First-principles data

| formula | space group | case | method | remark | result |
|---|---|---|---|---|---|
| clean Si(111)-2×2 with adatoms | - | band of the antisymmetric deformation of SiH3 bonded to Si (2 modes per cell) at the reacting site after the step SiH4(g) → SiH3* + H* (at an adatom and the nearest rest atom (bare Si and bare Si)), 1.5 nm² supercell | PBEsol | the product may have lower forms | intensity-weighted harmonic frequency ΣI_iω_i/ΣI_i 882 cm⁻¹ |
| α-quartz SiO2 | #154 | Va_Si–F_O center, charge +1, C1 symmetry, local vibrational mode: the highest of 2 found about its light atoms, an asymmetric O-O-Si stretch, in a phonon gap | PBEsol at r2SCAN's lattice | its lab check passed, but had no case like this; further local modes may be missing | ω_harm (72-site cell, 1 k-point) 900 cm⁻¹ |
| bare monoclinic HfO2(-111) | - | gain peak (mostly the antisymmetric C-H stretch of CH3 bonded to Si) in the infrared difference spectrum (after less before, reacting groups only, field normal to the surface, 20 cm-1 line width) of the step SiMe3(NMe2) → SiMe3* + NMe2*, 1.3 nm² cell | r2SCAN+rVV10 | such values missed their lab check in r2SCAN+rVV10; the product may have lower forms | harmonic frequency 3088 cm⁻¹ |
| hydroxylated α-Al2O3(0001), with 15.3 bridging OH per nm² | - | band of the O-H stretch of hydrogen-bonded OH bonded to two Al (the 3rd highest in wavenumber of 3 such; one mode per cell) at the reacting site after the step O-H* + MoF6 → O-MoF5* + HF, 1.4 nm² cell | rev-vdW-DF2 | such values missed their lab check in r2SCAN+rVV10; the product may have lower forms | harmonic frequency 3502 cm⁻¹ |
| 4H-SiC | - | N_i–Ti_Si center, 4H polytype, charge -1, Cs symmetry, local vibrational mode: the 3rd highest of 4, mostly of atoms other than the defect's N | HSE06 at r2SCAN's lattice | - | harmonic vibrational frequency 1018 cm⁻¹ |
| β-Si3N4 | #176 | O_i–P_Si center, charge -1, Cs symmetry, local vibrational mode: the 2nd highest of 2 found about its light atoms, mostly of atoms other than the defect's P and O, in a phonon gap | HSE06 at r2SCAN's lattice | its lab check passed, but had no case like this | harmonic vibrational frequency 803 cm⁻¹ |
| hydroxylated wurtzite ZnO(0001), with 5.6 bridging OH per nm² | - | band of the rock of CH3 bonded to Si (mixed with the antisymmetric Si-C stretch of CH3 bonded to Si; the 2nd highest in wavenumber of 3 such; 2 modes per cell) at the reacting site after the step O-H* + SiMe3(NMe2) → O-SiMe3* + HNMe2, 1.1 nm² cell | PBEsol | such values missed their lab check in r2SCAN+rVV10; the slab has an unscreened polarization field; the product may have lower forms | intensity-weighted harmonic frequency ΣI_iω_i/ΣI_i 716 cm⁻¹ |